First-principles data

| crystal | space group | theory | remark | result |
|---|---|---|---|---|
| Al3PAsSb | Cm | GGA-PBEsol | doubtful | static dielectric constant 12 |
| NbVC | P2/m | PET-OMat-S (machine-learned potential) | without LO-TO splitting | highest zone-center phonon frequency 715 cm-1 |